* Ag5Cu4 (I4/mmm): LDA electronic density of states near the Fermi level (within about 0.2 eV) 0.306 states/eV per atom
* YIrPtSi2 (P4/nmm), (100) surface, 4.1 Å film: r2SCAN+D3(BJ)-ATM electronic density of states near the Fermi level (within about 0.2 eV) 0.742 states/eV per atom